DFT results

When loss of one H atom from adsorbed CH$_{2}$CN to the surface, forming CHCN* and H*, on Si-terminated CoSi$_{2}$(111) is calculated with rev-vdW-DF2, the C-H distance in the transition state (breaking bond) is 1.59 Å, the magnitude of the transition state's imaginary frequency (rigid slab) is 829 cm-1, the net Bader charge on the adsorbate in the transition state is -0.96 e and the zero-point correction to the forward barrier is -0.14 eV.

We ran rev-vdW-DF2 on the reaction CH2C* → CHC* + H* on Si-terminated hexagonal MoSi2(10-11) and found that its C-H distance in the transition state (breaking bond) is 1.59 Å, its magnitude of the transition state's imaginary frequency (rigid slab) is 1177 cm-1, its net Bader charge on the adsorbate in the transition state is -2.45 e and its zero-point correction to the forward barrier is -0.18 eV.

We ran rev-vdW-DF2 on the reaction C2H5* → C2H4* + H* on Ir(111) and found that its C-H distance in the transition state (breaking bond) is 1.51 Å, its magnitude of the transition state's imaginary frequency (rigid slab) is 739 cm-1, its net Bader charge on the adsorbate in the transition state is 0.01 e and its zero-point correction to the forward barrier is -0.12 eV.

When dissociation of adsorbed cyclo[C(C(CH$_{3}$)$_{2}$)CH(O)CHC(CH$_{2}$)CHCH] into cyclo[C(C(CH$_{2}$)(CH$_{3}$))CH(O)CHC(CH$_{2}$)CHCH]* and H* on Ru(0001) is calculated with rev-vdW-DF2, the C-H distance in the transition state (breaking bond) is 1.39 Å, the magnitude of the transition state's imaginary frequency (rigid slab) is 590 cm-1, the net Bader charge on the adsorbate in the transition state is -1.01 e and the zero-point correction to the forward barrier is -0.13 eV.

When CH$_{2}$* dissociation to CH* + H* on Si-terminated IrSi(011) (cell axes ordered b < a < c) is calculated with rev-vdW-DF2, the C-H distance in the transition state (breaking bond) is 1.63 Å, the magnitude of the transition state's imaginary frequency (rigid slab) is 813 cm-1, the net Bader charge on the adsorbate in the transition state is -0.89 e and the zero-point correction to the forward barrier is -0.15 eV.

We ran rev-vdW-DF2 on loss of one H atom from adsorbed CH$_{3}$CH$_{2}$CH$_{2}$CH$_{2}$ to the surface, forming CH$_{3}$CH$_{2}$CH$_{2}$CH* and H*, on Si-terminated TiSi$_{2}$ (C54) (111) and found that its C-H distance in the transition state (breaking bond) is 1.72 Å, its magnitude of the transition state's imaginary frequency (rigid slab) is 844 cm-1, its net Bader charge on the adsorbate in the transition state is -1.16 e and its zero-point correction to the forward barrier is -0.15 eV.

We ran rev-vdW-DF2 on the reaction CHCHCHC(CH)CHC* + O* → CCHCHC(CH)CHC* + OH* on the Rh(111) surface and found that its C-H distance in the transition state (breaking bond) is 1.44 Å, its H-O distance in the transition state (forming bond) is 1.28 Å, its magnitude of the transition state's imaginary frequency (rigid slab) is 1721 cm-1, its net Bader charge on the adsorbate in the transition state is -1.39 e and its zero-point correction to the forward barrier is -0.16 eV.

When the reaction CH3CHCHC* → CH2CHCHC* + H* on Ru/Si-terminated CsCl-type RuSi(110) is calculated with rev-vdW-DF2, the C-H distance in the transition state (breaking bond) is 1.60 Å, the magnitude of the transition state's imaginary frequency (rigid slab) is 686 cm-1, the net Bader charge on the adsorbate in the transition state is -1.05 e and the zero-point correction to the forward barrier is -0.20 eV.

We ran rev-vdW-DF2 on CHNH* → CNH* + H* on Mo(110) and found that its C-H distance in the transition state (breaking bond) is 1.43 Å, its magnitude of the transition state's imaginary frequency (rigid slab) is 882 cm-1, its net Bader charge on the adsorbate in the transition state is -1.09 e and its zero-point correction to the forward barrier is -0.16 eV.

When the reaction Ni(iPr-amd)2* → Ni(CH3CH(CH3)NC(CH2)NCH(CH3)CH3)(iPr-amd)* + H* on Ni/Si-terminated NiSi(111) (iPr-amd: N,N'-diisopropylacetamidinate) is calculated with rev-vdW-DF2, the C-H distance in the transition state (breaking bond) is 1.77 Å, the magnitude of the transition state's imaginary frequency (rigid slab) is 784 cm-1, the net Bader charge on the adsorbate in the transition state is -2.09 e and the zero-point correction to the forward barrier is -0.14 eV.

We ran rev-vdW-DF2 on the reaction tmm* → CH2C(CH)CH2* + H* on N-terminated ε-TaN(10-11) (tmm: trimethylenemethane) and found that its C-H distance in the transition state (breaking bond) is 1.57 Å, its magnitude of the transition state's imaginary frequency (rigid slab) is 1280 cm-1, its net Bader charge on the adsorbate in the transition state is -0.92 e and its zero-point correction to the forward barrier is -0.15 eV.

When the decomposition N(CH$_{3}$)$_{2}$* → CH$_{3}$NCH$_{2}$* + H* over Ni-terminated δ-Ni$_{2}$Si(100), indexed with b < a < c is calculated with rev-vdW-DF2, the C-H distance in the transition state (breaking bond) is 1.65 Å, the magnitude of the transition state's imaginary frequency (rigid slab) is 490 cm-1, the net Bader charge on the adsorbate in the transition state is -0.20 e and the zero-point correction to the forward barrier is -0.18 eV.

We ran rev-vdW-DF2 on the reaction CH$_{3}$C* + O* → CH$_{2}$C* + OH* on the Co(0001) surface and found that its C-H distance in the transition state (breaking bond) is 1.48 Å, its H-O distance in the transition state (forming bond) is 1.19 Å, its magnitude of the transition state's imaginary frequency (rigid slab) is 1480 cm-1, its net Bader charge on the adsorbate in the transition state is -1.16 e and its zero-point correction to the forward barrier is -0.17 eV.

When the reaction CH3CH2CH2* → CH3CHCH2* + H* on Al-terminated Al3Ti(110) is calculated with rev-vdW-DF2, the C-H distance in the transition state (breaking bond) is 1.68 Å, the magnitude of the transition state's imaginary frequency (rigid slab) is 733 cm-1, the net Bader charge on the adsorbate in the transition state is -0.82 e and the zero-point correction to the forward barrier is -0.19 eV.

When the reaction CH2C* → CHC* + H* on Al/Sc-terminated Al3Sc(111) is calculated with rev-vdW-DF2, the C-H distance in the transition state (breaking bond) is 1.57 Å, the magnitude of the transition state's imaginary frequency (rigid slab) is 841 cm-1, the net Bader charge on the adsorbate in the transition state is -1.91 e and the zero-point correction to the forward barrier is -0.18 eV.

When the surface reaction CH$_{3}$C(CH$_{2}$)N_ads → CH$_{3}$C(CH)N_ads + H_ads on CoSi(100), Co/Si termination is calculated with rev-vdW-DF2, the C-H distance in the transition state (breaking bond) is 1.69 Å, the magnitude of the transition state's imaginary frequency (rigid slab) is 651 cm-1, the net Bader charge on the adsorbate in the transition state is -1.57 e and the zero-point correction to the forward barrier is -0.11 eV.